amorphous InGaZnO_x (In/Ga/Zn molar ratio 10/1/1), In atom (bonded to 5 O at 2.05 to 2.23 Å), defect-free, quenched sample 6
functional: LAK on r2SCAN geometries
remark: such values missed their lab check, which had only other elements; a learned potential made the glass
¹¹⁵In NQCC (C_Q): 327 MHz